## TaRhCo [P63/mmc]
GGA-PBEsol results
formation energy: -0.40 eV/atom